First-principles data

When MnGaSe2Cl in P2/m, monoclinic is calculated with DFT (PBEsol) (remark: not the ground state), the formation energy from the elements is -0.34 eV per atom.

We ran PET-OMat-S (machine-learned potential) on ZrSi5N8 in R-3m, rhombohedral and found that its cell volume per atom is 9.4 Å³ per atom.

When AlBN2 in P3m1, trigonal is calculated with DFT (PBEsol), the hole effective mass (harmonic mean over directions) is 0.831 m0.

When ordered W0.25Mo0.75S2 in P-6m2, hexagonal (uniaxial strain ∥ [11-20]: +1.5%, transverse dimensions constant) is calculated with PBE+D3(BJ), the mean nearest-neighbor separation is 2.400 angstrom, the shortest bond length from W to its first coordination sphere is 2.405 angstrom and the longest W–neighbour distance in the first coordination sphere is 2.415 angstrom.

We ran PBE+D3 on CdZn2O3 in Cm, monoclinic (uniaxially strained by +1.5% along [100]) and found that its cell volume per atom is 13.6 Å³ per atom.

When ZnSiO3 in Pnma, orthorhombic is calculated with DFT (PBEsol), the electron effective mass m* is 0.32 m0.

We ran DFT (PBE) on ScTaO4 in Cmmm, orthorhombic ((100) plane strained biaxially by -3%, remaining dimensions unchanged) and found that its theoretical lowest direct band-gap energy E_dir is 2.667 eV.

We ran DFT (PBE) on W2Co2CS in Pmn2_1, orthorhombic (uniaxial strain ∥ [010]: +3%, transverse dimensions constant) and found that its mean nearest-neighbor separation is 2.048 angstrom, its shortest bond length from Co to its first coordination sphere is 1.912 angstrom and its longest Co–neighbour distance in the first coordination sphere is 2.094 angstrom.

When ordered W0.5Mo0.5Se2 in P-6m2, hexagonal (biaxial ε∥ = -1.2%, (0001) plane) is calculated with GFN1-xTB (tight binding), the strain energy Es is 3.065 meV/atom and the mean in-plane stress (negative in compression) is -2.169 GPa.

When BaSrTi2O6 in R3m, rhombohedral is calculated with DFT (PBE), the unit-cell parameter a is 5.658 angstrom, the length of lattice vector c is 13.95 angstrom, the theoretical density is 5.366 g/cc, the mean nearest-neighbor separation is 2.050 angstrom, the shortest bond length from Ti to its first coordination sphere is 1.880 angstrom and the longest Ti–neighbour distance in the first coordination sphere is 1.882 angstrom.

When calomel (HgCl) is calculated with DFT-LDA, the formation energy from the elements is -0.65 eV per atom. As measured, HgCl (I4/mmm) has a formation enthalpy of -264.2 kJ/mol for Hg2Cl2 (298 K).

When ordered Hf0.5Ti0.5Te2 in P-3m1, trigonal is calculated with r2SCAN meta-GGA (remark: doubtful: it includes the strain energy of another functional's geometry), the formation energy from the elements is -0.89 eV per atom.

When IrAg2CuAl2 in P-4m2, tetragonal (under 4 GPa) is calculated with MACE-MPA-0 (machine-learned potential), the cell volume per atom is 17.6 Å³ per atom.

When V2Nb2MoC5 in R-3m, rhombohedral is calculated with r²SCAN+rVV10, the theoretical Eg is 0.00 eV.

We ran PW91 on AlGaB2N4 in Amm2, orthorhombic (uniaxially strained by -2% along [001]) and found that its electron effective mass m* is 0.68 m0.

When TlBiSe2 in R-3m, rhombohedral is calculated with DFT (PBEsol) (remark: without LO-TO splitting), the highest Γ-point phonon frequency is 144 cm^-1.

We ran DFT (PBE) on a two-dimensional crystal of Sb2Se2Te and found that its lowest zone-centre optic mode frequency (negative when imaginary) is 43.84 cm^-1.

When AuAlF4 in Cmmm is calculated with r2SCAN meta-GGA, the theoretical lowest direct band-gap energy E_dir is 1.237 eV.

When diamond-cubic Ge is calculated with DFT (PBE), the Vickers hardness predicted by an empirical model is 6.549 GPa, the vL (polycrystal) is 4.801 km/s, the S-wave velocity of the polycrystalline material is 2.949 km/s and the θD^el is 335.1 K. As measured, it has a Vickers hardness of 780 kgf/mm² (diamond), a longitudinal speed of sound of 5400 m/s, a transverse speed of sound of 3.26 km/s and a Debye temperature of 374 K (pure).

We ran DFT-LDA on ordered In0.5Ga0.5Se in P4/mmm, tetragonal (remark: without LO-TO splitting) and found that its highest Γ-point phonon frequency is 169 cm^-1.

We ran PBE+D3(BJ) on Al2Se3 in P-3m1, trigonal (uniaxially strained by +0.8% along [1-100]) (remark: doubtful: the gap is so narrow that the bands may be inverted) and found that its hole effective mass (harmonic mean over directions) is 0.379 m0.

When InGa2N2As in P3m1, trigonal (biaxial ε∥ = -1%, (11-20) plane) is calculated with DFT (PBEsol), the unit-cell parameter a is 3.528 angstrom, the length of lattice vector c is 8.853 angstrom, the theoretical density is 6.159 g/cc, the mean nearest-neighbor separation is 2.082 angstrom, the shortest bond length from In to its first coordination sphere is 2.160 angstrom and the longest In–neighbour distance in the first coordination sphere is 2.170 angstrom.

We ran DFT (PBE) on LaYPt4Ge4 in P4mm, tetragonal (at the lattice parameters of LaYPt4Si4) and found that its N(EF) is 0.547 states/eV per atom.

We ran DFT (PBEsol) on orthorhombic CsPbBr3 in Pnma (remark: doubtful) and found that its ε∞ (isotropic average) is 4.085 and its long-wavelength refractive index n∞ averaged over polarisation directions is 2.021.

When TiSiO4 in F-43m, cubic is calculated with PBEsol+U (remark: doubtful), the hole effective mass (harmonic mean over directions) is 1.661 m0.

We ran vdW-DF-cx on ZrMn2 Laves phase (spin polarization neglected) and found that its near-Fermi-level density of states (DOS, window half-width ≈ 0.4 eV) is 1.385 states/eV per atom and its energy referenced to the solution from a ferromagnetic initial guess is 1.94 meV per Mn atom.

We ran non-SCC DFTB+LJ (tight binding) on a sheet of MoS2 (+1.2% biaxial strain in its plane) (remark: without LO-TO splitting) and found that its highest Γ-point phonon frequency is 716 cm^-1.

When ZnAl2CGe in P3m1, trigonal is calculated with DFT (PBE), the theoretical density is 3.979 g/cc, the mean nearest-neighbor separation is 2.289 angstrom, the unit-cell parameter a is 3.322 angstrom, the length of lattice vector c is 8.906 angstrom and the avg. NN distance at the Zn site (9 neighbors) is 3.126 angstrom.

When Ta2W3C2N3 in P3m1, trigonal (biaxial ε∥ = -0.5%, (0001) plane) is calculated with DFT (PBEsol), the near-Fermi-level density of states (DOS, window half-width ≈ 0.2 eV) is 0.181 states/eV per atom, the strain energy Es is 1.484 meV/atom and the mean in-plane stress (negative in compression) is -4.288 GPa.

When In2GaN3 in P3m1, trigonal is calculated with PBEsol+D3(BJ), the theoretical Eg is 0.00 eV.

When Mn2Fe2CoNi3 in P4mm, tetragonal (under 10 GPa) is calculated with SevenNet-0 (machine-learned potential), the cell volume per atom is 10.3 Å³ per atom.

When Pb2TiNbO6 in P4/mmm (+3% shear strain between [100] and [001]) is calculated with DFT (PBEsol), the mean nearest-neighbor separation is 2.125 angstrom, the shortest bond length from Nb to its first coordination sphere is 1.991 angstrom and the longest Nb–neighbour distance in the first coordination sphere is 2.004 angstrom.